At the GFN1-xTB (tight binding) level, cubic Al3GaP4 (P-43m) shows an excess enthalpy over a mechanical mixture of F-43m AlP and F-43m GaP of -35.20 meV/atom. At the DFT-PBE level, AlGaP2 (P-4m2) shows an excess enthalpy over a mechanical mixture of F-43m AlP and F-43m GaP of 3.032 meV/atom.